compound  symmetry  theory  lowest zone-centre optic mode frequency (negative when imaginary) [1/cm]
W3Al  Pm-3n, No. 223  DFT-LDA  127.3